First-principles data

1. beta-Si3N4 [#176], substitutional titanium on the silicon site adjacent to a silicon-on-nitrogen antisite defect (Ti_Si–Si_N), charge +2, spin 3/2, on the N site with 3 Si at a mean 1.74 Å, about Cs symmetry, nucleus: Ti with 5 N at 2.34 to 2.75 Å and 3 Si at 2.56 to 2.66 Å, part of the defect and with the most spin: DD-PBE0 on HSE06 geometries (remark: not checked against measurements; the ground state is unsure) quadrupole coupling eQVzz/h of ⁴⁷Ti -26.2 MHz
2. α-quartz SiO2(10-10) surface with 7.6 vicinal Si-OH groups per nm², etch step (*O)3Si(OH) + HCl(g) → (*O)2SiCl(OH) + *OH (HCl breaking the Si-O back bond), 1.31 nm² surface cell: rev-vdW-DF2//r²SCAN+rVV10 (remark: not checked against measurements) adsorption energy before reaction (negative if bound) -0.38 eV, reaction energy (from the separated reactants to the product) 1.08 eV, reaction energy (from the separated reactants to the product, at the best site found) 0.38 eV
3. amorphous In-Ga-Zn-O (In:Ga:Zn = 1:3:6), Ga atom (neighbours O at 1.86, 1.88, 1.93 and 2.17 Å; H at 1.63 Å; nearest metal Zn at 2.89 Å; 1.63 Å from the defect) at an O vacancy holding one H (charge -1; as H on metal; the missing O was bonded to 1 In, 1 Ga and 2 Zn; nearest metals Zn at 1.6 Å, Zn at 1.8 Å, Ga at 2.2 Å, In at 2.3 Å and Zn at 2.6 Å): LAK on r²SCAN geometries (remark: such values missed their lab check; a learned potential made the glass; it may ionize in a larger cell; metals trap two of the electrons, and in HSE06 such forms are almost never as stable as charge +1) quadrupole coupling C_Q of ⁷¹Ga -12.0 MHz, field-gradient asymmetry η 0.63
4. wurtzite AlN [#186], substitutional erbium on the aluminum site (Er_Al), electrically neutral: PBEsol (partly with r²SCAN force constants) + T-matrix (remark: not checked against measurements) lowest resonant phonon-scattering frequency (sharp or broad, from the scattering phase shifts) 2.8 THz
5. aqueous cleavage of the Al-N bond of Al(OH)2(H2O)-NHAl(OH)2(H2O) (a cluster model of AlN) by NH2OH (by its O), explicit solvation by 3 further H2O, 1 mol dm⁻³ etchant, mechanism in which the metal first coordinates the new ligand: ωB97M-V/C-PCM//B3LYP-D4 (remark: this method missed its lab check; includes the metal's uptake of water; the metal may hold too few waters; forms with a further bridge, which can be much lower, were left out) Gibbs energy of the first transition state relative to the separated reactants (Al-O forms, 25 °C) 15.1 kJ/mol, Gibbs energy of the product complex relative to the separated reactants (25 °C) -70.3 kJ/mol
6. amorphous In-Ga-Zn oxide (In:Ga:Zn = 4:1:1), O atom (neighbours Ga at 2.01 Å (which has 6 O), In at 2.14 Å (5 O), In at 2.19 Å (6 O)), defect-free, quenched sample 5, rearranged to a lower form, 1 eV broadening, energy scale calibrated to ZnO's measured peak: r²SCAN with half a core hole (remark: such values missed their lab check; a learned potential made the glass) onset of the O K-edge absorption (where the cross-section reaches 0.25 Mb) 530.71 eV, centroid of the O K-edge absorption (over 528 to 548 eV) 538.29 eV, peak energy of the O K-edge absorption (1st of 4 peaks) 532.8 eV, peak energy of the O K-edge absorption (2nd of 4 peaks) 535.9 eV, peak energy of the O K-edge absorption (3rd of 4 peaks) 539.8 eV, peak energy of the O K-edge absorption (4th of 4 peaks) 546.0 eV
7. Mo(110) with no preadsorbed species, band of the umbrella of CH3 bonded to C (mixed with the antisymmetric deformation of CH3 bonded to C; the higher in wavenumber of 2 such; one mode per cell) at the reacting site after the step ZnEt2 → ZnEt* + Et*, cell area 1.1 nm²: DFT-PBEsol (remark: such values missed their lab check in r2SCAN+rVV10; the product may have lower forms) harmonic wavenumber 1560 cm-1
8. single Al atom adsorbed at an A-type, square-microfaceted step of Ir(111): r²SCAN+rVV10 (remark: this method missed its lab check on barriers) hopping barrier on the upper terrace 0.266 eV, hopping barrier along the step's foot 0.858 eV, barrier for descending the step by a hop, from its upper edge 0.223 eV, Ehrlich-Schwoebel barrier by a hop (descent saddle less terrace saddle) 0.020 eV, barrier for descending the step by exchange, from its upper edge 0.616 eV, Ehrlich-Schwoebel barrier by exchange (descent saddle less terrace saddle) 0.414 eV
9. amorphous oxide of In and Zn in the atomic ratio 1:3, O atom (bonded to 2 In and 2 Zn; 2.83 Å from the defect) at an O vacancy (charge 0; the missing O was bonded to 2 In and 1 Zn; nearest metals Zn at 1.2 Å, In at 1.9 Å, In at 2.1 Å, Zn at 3.2 Å and Zn at 3.4 Å): DFT (r2SCAN) (remark: such values missed their lab check; a learned potential made the glass) quadrupole coupling C_Q of ¹⁷O 4.11 MHz, field-gradient asymmetry η 0.12
10. fluorite CaF2, migration of the vanadium interstitial, path: the lowest for long-range travel, charge +2: hybrid DFT (HSE06) (remark: depends on the cell's size; the supercell may bias an open shell's anisotropy; not checked against measurements) lowest principal value of the saddle's elastic dipole less the ground state's orientation average (positive if it expands the crystal) -0.2 eV, middle principal value of the saddle's elastic dipole less the ground state's orientation average (positive if it expands the crystal) 5.2 eV, highest principal value of the saddle's elastic dipole less the ground state's orientation average (positive if it expands the crystal) 16.1 eV
11. protonolysis channel of the gas-phase HfCl4 + (CH3)3CNH2 reaction leading to Hf((CH3)3CNH)Cl3 + HCl: r²SCAN-D4//ωB97X-D3(BJ) (remark: the same calculation in ωB97M-V missed its lab check on transition metals' reaction enthalpies) reaction enthalpy at 298 K 65.5 kJ/mol
12. substitutional As on the Ga site near the interface of HfO2 on GaAs(110), in GaAs, 4.9 Å off interface 2, lower face (110) of GaAs against HfO2, bonded to 4 As: hybrid DFT (HSE06) (remark: one site in one model) net spin moment (charge state +2) 0.00 μB, length of the As atom's shortest bond, to As (charge state +2) 2.470 Å, intrinsic atomic orbital (IAO) charge of the As atom (charge state +2) 0.30 e
13. Aurivillius-phase Ta2Bi2SrO9 [#36], argon interstitial defect (Ar_i): DD-RSH-CAM (remark: the guest may have taken a host atom's site) distance from the Ar atom to its nearest neighbour, O (charge +2) 2.71 Å
14. amorphous In-Ga-Zn-O (In:Ga:Zn = 1:4:1), O atom (bonded to 1 In and 2 Ga; 2.84 Å from the defect) at interstitial H (charge -1; as a hydroxyl; nearest metals Ga at 2.3 Å, Ga at 2.5 Å, Ga at 2.5 Å, Ga at 2.9 Å and In at 3.3 Å): DFT (r2SCAN) (remark: such values missed their lab check; a learned potential made the glass; metals trap two of the electrons, and in HSE06 such forms are almost never as stable as charge +1; includes a lasting rearrangement of the glass) quadrupole coupling C_Q of ¹⁷O 6.46 MHz, field-gradient asymmetry η 0.38
15. second transition state in the aqueous cleavage of the In-O bond of In(OH)2(H2O)-OSi(OH)3 (a cluster model of a silicate of In) by HF with H3O⁺, 3 further explicit waters, etchant at 1 mol/L, its parts already together, a path on which the metal first binds the new group; at this point: 2 H transfers: B3LYP-D4/C-PCM In-O distance (bond to the leaving group) 2.196 Å, magnitude of the imaginary frequency 831 cm-1
16. the second transition state in the aqueous cleavage of the Si-Si bond of SiF3-Si(GeH3)3 (a cluster model of SiGe) by water, 3 further explicit waters, in pure water, associative path; at this point: Si-Si breaks: ωB97M-V/SMD//B3LYP-D4 Si-Si Wiberg bond order (bond to the leaving group) 0.20, intrinsic atomic orbital charge on the central Si 2.03 e, intrinsic atomic orbital charge on the leaving Si -0.38 e
17. the second transition state in the aqueous cleavage of the Hf-O bond of HfF3-OHf(OH)3 (a cluster model of HfO2) by HCl, 3 further explicit waters, etchant at 1 mol/L, its parts already together, a path on which the metal first binds the new group; at this point: Hf-O breaks: ωB97M-V/SMD//B3LYP-D4 Hf-O Wiberg bond order (bond to the leaving group) 0.06, intrinsic atomic orbital charge on the central Hf 1.82 e, intrinsic atomic orbital charge on the leaving O -0.84 e
18. Ce-substituted Pca2₁ Hf0.5Zr0.5O2, 12.5% of cation sites, (001) film under 0% biaxial strain, one quasirandom Hf14Zr14Ce4O64 supercell, lowest of the unconstrained polarization-reversal paths found, 32 f.u. reversed: HSE06 on r²SCAN+rVV10 geometries computed band gap (at the transition state) 4.03 eV
19. β-Ga2O3, oxygen-site vacancy adjacent to substitutional nitrogen on the oxygen site (V_O–N_O), 4-fold Ga-coordinated O site (mean distance 2.01 Å) and 4-fold Ga-coordinated O site (mean distance 2.01 Å), total magnetic moment 1 μB for q = +2 and 0 μB for q = +1, metastable configuration for q = +2: DD-r²SCAN transition level above valence band (+2/+1) 1.87 eV, transition level below conduction band (+2/+1) 3.67 eV
20. oxo-transfer reaction Pt(PF3)3 + N2O → PtO(PF3)3 + N2 in the gas phase: transition-state theory with Eckart tunneling on ωB97M-V//ωB97X-D3(BJ) (remark: this method missed its lab check on rates; needs a change of spin, so may be far slower; a path in another spin may be far faster; strong spin-orbit coupling is left out; a far lower saddle may exist) log10 of the rate constant in cm³ molecule⁻¹ s⁻¹ (100 °C, triplet path, high-pressure limit) -52.1, log10 of the rate constant in cm³ molecule⁻¹ s⁻¹ (200 °C, triplet path, high-pressure limit) -43.7, log10 of the rate constant in cm³ molecule⁻¹ s⁻¹ (300 °C, triplet path, high-pressure limit) -38.3, log10 of the rate constant in cm³ molecule⁻¹ s⁻¹ (400 °C, triplet path, high-pressure limit) -34.5
21. BiSbTe3 [#10], substitutional boron on the antimony site (B_Sb), ordered phase of the alloy, optimal growth conditions for incorporation, chemical potentials of 0 eV (B) and -0.33 eV (Sb) relative to their elemental references: r²SCAN+rVV10 with HSE06 band edges (remark: an unsure finite-size correction; not checked against measurements) formation energy with Fermi level at valence band top (charge 0) 1.65 eV, formation energy with Fermi level in mid gap 1.65 eV
22. unsupported (001) nanosheet comprising 6 cationic layers of m-Hf0.5Zr0.5O2 (P21/c), Hf and Zr alternating by plane, 2×1 in-plane cell, bare surfaces, substitutional In on Hf (2) and O vacancies (1) per 53 Å² cell, dopants in the subsurface cation layer at the face with the lower undoped vacuum level: r²SCAN+rVV10 (remark: not checked against measurements; includes a lasting rearrangement of the host; the k-mesh can miss a band edge) ionisation energy (face with the higher vacuum level before doping) 8.01 eV, ionisation energy (face with the lower vacuum level before doping) 7.90 eV, electron affinity (face with the higher vacuum level before doping) 4.38 eV, electron affinity (face with the lower vacuum level before doping) 4.27 eV, computed band gap (counting any surface states) 3.63 eV
23. monoclinic HfO2, substitutional tantalum on the hafnium site adjacent to substitutional strontium on the hafnium site (Ta_Hf–Sr_Hf), charge -2, spin 1/2, about C1 symmetry, nucleus: O with 1 Ta at 2.04 Å and 2 Hf at 2.06 to 2.12 Å, 2.04 Å from the atom with the most spin: hybrid DFT (HSE06) principal ¹⁷O hyperfine value (smallest in size) -3.22 MHz, principal ¹⁷O hyperfine value (middle in size) 6.30 MHz, principal ¹⁷O hyperfine value (largest in size) 8.08 MHz, core-polarization part of the isotropic ¹⁷O hyperfine coupling 0.99 MHz
24. interstitial Rh in amorphous SiBCN containing 8% H, q = -1, EF = Eg/2 above the VBM, average of the lowest-energy sites of all cells: HSE06 on r²SCAN geometries (remark: not checked against measurements; the glass is a bond-switching model; the guest binds to a flaw of the glass in some cells; the glass settled further in some cells) solution energy (against a free Rh atom) -4.41 eV
25. GaN(0001), with OH on three in four of the top Ga atoms and H2O on the rest, after replacing 5.7 OH per nm² by Cl, reaction OH(surface) + 1/2 Cl2(g) → Cl(surface) + 1/2 O2(g) + 1/2 H2(g), 1.05 nm² cell: RPBE//r²SCAN+rVV10 (remark: not checked against measurements; a rebuilt layer, which a real surface needn't reach; the polar slab has an unscreened field; the starting surface has a lower form) mean reaction energy (from zero up to this coverage) 0.91 eV
26. amorphous oxide of In and Ga in the atomic ratio 3:1, O atom (bonded to 2 In and 1 Ga at 1.82 to 2.25 Å), pristine structure from quench run 7: LAK on r²SCAN geometries (remark: such values missed their lab check; a learned potential made the glass) quadrupole coupling C_Q of ¹⁷O 4.76 MHz
27. anatase TiO2, substitutional iron on the titanium site (Fe_Ti), net magnetization 5 μB (q = -1), 4 μB (q = -2): DFT (r2SCAN) (remark: one charge would lose its carrier to a band; depends on the cell's size; such values missed their lab check) relaxation energy (charge -1, from the geometry of charge -2) 0.30 eV, Huang Rhys factor (charge -1, from the geometry of charge -2) 3.4, effective phonon energy (charge -1, along the -1/-2 configuration coordinate) 62 meV, relaxation energy (charge -2, from the geometry of charge -1) 0.28 eV, Huang Rhys factor (charge -2, from the geometry of charge -1) 3.2, effective phonon energy (charge -2, along the -1/-2 configuration coordinate) 51 meV
28. IrCl adsorbed on Si-terminated IrSi(011) (axes b < a < c) precovered with 2.5 Cl per nm², 1.57 nm² cell: r²SCAN+rVV10//rev-vdW-DF2 (remark: the same calculation in rev-vdW-DF2 missed its lab check on clean surfaces) formation energy (against Ir(s), HCl(g) and H2(g)) -0.17 eV, change in adsorption energy from the clean surface (positive if weaker) 0.08 eV
29. bare MgO(100), ordered monolayer of the thiol C10H5F17S (R-SH → RS* + H*, R = 1H,1H,2H,2H-perfluorodecyl, H* on a surface anion): BEEF-vdW on rev-vdW-DF2 geometries (remark: this kind of calculation missed its lab check; at one density or more, protons moved, so the layer isn't quite the equation's product) packing density with the lowest energy per molecule (out of 2.84, 3.25 and 3.79) 3.79 molecules/nm²
30. clean AlN (10-10) facet, neutral Y atom on Al's site, 1.23 nm² surface cell: r²SCAN+rVV10 (remark: includes a rearrangement of the surface) mean length of the Y atom's bonds to the host (in the third atomic layer) 2.33 Å
31. gas-phase oxidative addition Ir(MeCp) + HBr → IrH(MeCp)Br: ωB97X-D3(BJ) reaction entropy at 298 K and 1 bar -160.7 J/(mol K), zero-point contribution to the reaction enthalpy 13.1 kJ/mol
32. hydrogen-covered 2×1 silicon (001) surface, band of the rock of SiH2 bonded to two Si (one mode per cell) at the reacting site before the step H* + H* → H2(g) (with one atom from each of two neighbouring top atoms that aren't dimerised (SiH-H and SiH-H); each site atom also has an outer H), cell area 2.4 nm²: DFT-PBEsol (remark: less sure, as it couples to atoms that were held) harmonic wavenumber 356 cm-1